At the r2SCAN+rVV10 level, K2MoSe4 [Pnma] shows a lowest optical phonon frequency of 21 cm-1, a frequency of the highest optical mode at the Γ point (LO–TO splitting included) of 367 cm-1 and a vibrational frequency of potassium moving in phase with its own copies of 98 cm-1.